DFT results

| Crystal | Space group | Case | Theory | Remark | Result |
|---|---|---|---|---|---|
| Au5Ag5Sn2 | C2/m | tin-site gallium (GaSn), site fraction 1/6 | r2SCAN meta-GGA | - | N(E) within ~0.4 eV of E_F 0.278 states/eV per atom |
| HfPtS4 | C2/m | - | DFT-LDA | - | E_form -1.2 eV/atom |
| HfCuAl2 | P4/mmm | hafnium-site titanium (TiHf), site fraction 1/8 | PET-OMat-S (machine-learned potential) | - | substitutional energy -0.1 eV |
| C38-type manganese aluminum germanide | - | germanium-site iron (FeGe), site fraction 1/8 | r2SCAN meta-GGA | - | N(E) within ~0.4 eV of E_F 0.430 states/eV per atom; DOS spin polarization near E_F -0.88 %; total magnetic moment per cell 21.85 μB; maximum spin magnetic moment on a single atom 2.766 μB |
| Ba2SrMg | P4mm | - | DFT (PBEsol) | - | Debye temperature Θ_D from the average sound velocity 133.7 K |
| KSrBr3 | Cmcm | Se substituting for Br (next to 2 K and 2 Sr), 1 in 18 | r2SCAN meta-GGA | - | total magnetic moment per cell 1 μB; maximum spin magnetic moment on a single atom 0.750 μB |
| Ba2PI (11-20) surface | R-3m | 9.4-Å-thick slab | HSE12+SOC | - | CBM depth below vacuum 1.4 eV |
| K2PdSe2 | Cmc21 | - | HSE06 hybrid DFT | - | lattice parameter a 3.782 Å; lattice parameter b 12.04 Å; c 12.39 Å; density ρ 4.034 g/cm^3; mean nearest-neighbor separation 2.821 Å; avg. distance from Se to its 2 NNs 2.489 Å |
| CdHg2Zn3Se6 | Pmm2 | neutral missing selenium atom (VSe) (site 5 of 6), 24 atoms per supercell | HSE06 hybrid DFT | - | computed max. energy gap near E_F 1.592 eV; computed gap between the highest occupied and lowest unoccupied levels 1.592 eV |
| D019 Fe3Ge (10-10) surface | - | 8.8-Å-thick slab | HSE06 hybrid DFT | doubtful | workfunction 4.5 eV |
| Y2Cu2Ga | C2/c | - | DFT (PBEsol) | - | mean atomic volume 19 Å³/atom |
| antifluorite potassium hexabromoiridate | - | - | MS-B86bl | - | N(E) within ~0.4 eV of E_F 0.743 states/eV per atom |
| FeRh2Pt (100) surface | I-4m2 | 7.6-Å-thick slab | r2SCAN meta-GGA | - | magnetization M 1.2 μ_B/atom |
| Y2Al3Si2 | C2/m | - | HSE06 hybrid DFT | - | N(E) within ~0.2 eV of E_F 0.241 states/eV per atom |
| Pd13Ni2 (100) surface | P-1 | 9.3-Å-thick slab | HISS | - | computed E_gap 0.0 eV |
| K5LiSb2 (10-10) surface | R-3m | 5.1-Å-thick slab | r2SCAN meta-GGA | - | CBM depth below vacuum 1.5 eV |
| Cd2Hg3Te5 | Imm2 | - | DFT (PBEsol) | - | bulk modulus 42 GPa |
| KCd2F5 | Immm | (100) surface, 7.0 Å film | r2SCAN meta-GGA | - | γ_surf 0.5 J/m2 |
| BaCa2Br6 | P-31m | (11-20) surface, 11.0 Å film | WC | - | CBM depth below vacuum 2.6 eV |
| BaCuSi | P213 | barium-site cesium (CsBa), site fraction 1/8 | SOGGA11 | doubtful: it includes the strain energy of another functional's geometry | substitutional energy 2.6 eV |
| Zn8S5SeTe2 | P3m1 | neutral missing zinc atom (VZn) (site 3 of 8), 48-atom simulation cell, with respect to the elemental phases | mBEEF | doubtful: it includes the strain energy of another functional's geometry | E_form 3.2 eV |
| Al2AsSb | I-42d | - | r2SCAN meta-GGA | - | computed max. energy gap near E_F 1.576 eV; computed gap between the highest occupied and lowest unoccupied levels 1.576 eV |
| Y2IrSi2 | - | (100) surface slab, slab thickness of about 13 Å, indexed in the ordered cell, Y atoms nearest the surface replaced with La | r2SCAN meta-GGA | - | workfunction 2.8 eV |
| α-divanadium pentoxide | - | oxygen-site selenium (Se_{O}) (1-fold site), site fraction 1/20 | PBEsol+DMFT | - | largest local d moment surviving at long times in the paramagnet 0.052 μB; largest equal-time local magnetic moment of any d shell 1.561 μB |
| Y8SiTe3Se3 | R-3m | S substituting for Se, 1 in 6 | r²SCAN+SOC | - | N(E) within ~0.4 eV of E_F 0.424 states/eV per atom |
| Zr2TaSe6 | P-1 | selenium-site bromine (BrSe) (next to 2 Ta and 1 Zr), site fraction 1/24 | r²SCAN+D3(BJ) | - | lattice parameter a 3.674 Å; lattice parameter b 7.683 Å; c 8.445 Å; doped-site bond distance d_avg, averaged over the 3 nearest neighbours 2.870 Å; atomic volume change ΔΩ/Ω_0 0.456 % |
| LaCuRhGe2 | I-4m2 | - | DFT (PBEsol) | without LO-TO splitting | top zone-centre optical mode 231 cm^-1 |
| CrB-type ScSi | Cmcm | Ca substituting for Sc, 1 in 14 | r²SCAN+rVV10 | - | N(E) within ~0.4 eV of E_F 0.486 states/eV per atom |
| Ag2GeSTe2 | Cmc21 | - | HSE06 hybrid DFT | - | lattice parameter a 13.30 Å; lattice parameter b 7.448 Å; c 6.826 Å; density ρ 5.655 g/cm^3; mean nearest-neighbor separation 2.478 Å; separation of the closest pair of atoms 2.312 Å |
| LiTaO2 (11-20) surface | P63/mmc | 7.2-Å-thick slab | r2SCAN meta-GGA | - | γ_surf 2.4 J/m2 |
| Ti2Ni2Ga | P4/mbm | neutral Ni vacancy, 30-atom cell | r2SCAN meta-GGA | - | average outward displacement of the defect's nearest neighbors -0.086 Å; maximum atomic displacement in the host lattice 0.257 Å |
| iron diindium tetraselenide | I-4 | iron-site copper (CuFe), site fraction 1/5 | BEEF-vdW | doubtful: it includes the strain energy of another functional's geometry | substitutional energy -0.3 eV |